With rev-vdW-DF2//r2SCAN+rVV10, we obtain for tetrakis(dimethylamido)zirconium adsorbed on a full inhibitor layer of aniline (bound by aniline → C6H6N* + ½ H2; 2.7 per nm²), less one molecule per cell, on clean (110) facet of W (A = 1.48 nm² per cell) (remark: not checked against measurements; its electronic state is in doubt) an E_ads of the molecule (negative = bound) of -0.86 eV.
With transition-state theory on r2SCAN+rVV10, we obtain for the reaction O-H* + Hf(NMe2)4 → O-Hf(NMe2)3* + HNMe2 (Hf(NMe2)4 = tetrakis(dimethylamido)hafnium) at a full inhibitor layer of octylphosphonic acid (bound by OctPO3H2 + OH* → PC8H17O3* + H* + H2O; 5.0 per nm²) on amorphous HfO₂ surface bearing 6.7 OH groups per nm² (supercell area 1.19 nm², p_gas = 10 Pa) (remark: not checked against measurements; from a constrained structure, not a true saddle; one patch of a glass that a learned potential made; the final products' energy is unknown; the reference layer relaxed to a lower form; with estimated vibrations) a log10 of the net rate per site in s⁻¹ at 150 °C, ignoring competing reactions of -183.0, a log10 of the net rate per site in s⁻¹ at 250 °C, ignoring competing reactions of -149.0 and a log10 of the net rate per site in s⁻¹ at 350 °C, ignoring competing reactions of -126.0.
Calculations on the reaction Ir(MeCp)(chd) → Ir(MeCp)* + chd* (Ir(MeCp)(chd) = (1,3-cyclohexadiene)(methylcyclopentadienyl)iridium) on clean (0001) facet of Ru (A = 1.01 nm² per cell) with RPBE//r2SCAN+rVV10 (remark: not checked against measurements) yield a reaction energy from the separated reactants to the adsorbed products, with the surface annealed of -0.91 eV.
With HSE06-D3(BJ)//r2SCAN+rVV10, we obtain for (cyclopentadienyl)tris(dimethylamido)hafnium adsorbed on a full inhibitor layer of octylphosphonic acid (bound by OctPO3H2 + OH* → PC8H18O3* + H2O; 4.1 per nm²) on amorphous SiO₂ surface bearing 4.1 OH groups per nm² (A = 1.45 nm² per cell) (remark: not checked against measurements; one patch of a glass that a learned potential made; the slab has a lower form) an E_ads of the molecule (negative = bound) of -0.68 eV.